{"formula": "LaPtI", "sg": "P-3m1", "xc": "r2SCAN+rVV10", "net magnetic moment [μB/atom]": 0.00}
{"formula": "Cu3Cs2S4", "sg": "No. 69", "xc": "r2SCAN meta-GGA", "density [g/cm³]": 4.11, "energy above competing phases [meV/atom]": 91, "cohesive energy [eV/atom]": 3.40, "states at Fermi level [per eV per atom]": 0.13}